Simulation summary

Crystal & Space group & Method & Elastic shear modulus [GPa] & E-modulus [GPa] \\
\hline
LiSrF3 & Pm-3m & r²SCAN & 57.1 & 141 \\
EuAu$_{5}$ & P6/mmm, no. 191 & r²SCAN & 28 & 76 \\
LiZnPS$_{4}$ & I$\bar{4}$, no. 82 & r²SCAN & 16.9 & 43 \\
costibite CoSbS & Pmn2$_{1}$, no. 31 & PBE & 76 & 186 \\
cobaltite (CoAsS) & - & r²SCAN & 120.1 & 282 \\
CsNaS & P4/nmm & r²SCAN & 11.8 & 30 \\
Sm$_{3}$TiBi$_{5}$ & P6$_{3}$/mcm, no. 193 & r²SCAN+rVV10 & 31 & 81 \\
TaMo$_{2}$B$_{4}$ & Immm, no. 71 & r²SCAN & 215 & 528 \\
CuPt-ordered In2SbAs & R3m & r²SCAN & 25 & 63 \\
tetragonal zircon BiVO4 & I41/amd & r²SCAN & 37.9 & 103 \\
KC8 & Fddd & r²SCAN+rVV10 & 80 & 194 \\
BeAlB & P$\bar{3}$m1, no. 164 & r²SCAN & 121 & 282 \\
LuTi$_{2}$B$_{6}$ & P6/mmm, no. 191 & r²SCAN & 244.8 & 543 \\
NaOH & P2$_{1}$2$_{1}$2$_{1}$, no. 19 & PBE & 10 & 26 \\
Ti$_{5}$Al$_{3}$ & I4/mmm, no. 139 & r²SCAN & 61 & 156 \\
Be2SbO2 & P21/c & r²SCAN+rVV10 & 23.3 & 61.3 \\
ScAlSe3 & C2/m & r²SCAN & 29 & 76 \\
TbBi$_{2}$O$_{4}$I & P4/mmm, no. 123 & PBE & 35 & 89 \\
Rb2LiBiF6 & Fm-3m & r²SCAN & 17.8 & 47 \\
Tm3Lu3AuBi2 & P-62m & r²SCAN & 32 & 84 \\
KNi$_{2}$AlO$_{6}$ & Cm, no. 8 & r²SCAN+rVV10 & 39 & 100 \\
Ba$_{2}$CoRhN$_{2}$ & P$\bar{3}$m1, no. 164 & r²SCAN+rVV10 & 25 & 66 \\
Ca$_{3}$Mg$_{2}$Si$_{2}$B$_{12}$ & I4/mmm, no. 139 & r²SCAN & 73 & 182 \\
TiPtBe$_{2}$ & Fm$\bar{3}$m, no. 225 & r²SCAN & 81 & 211 \\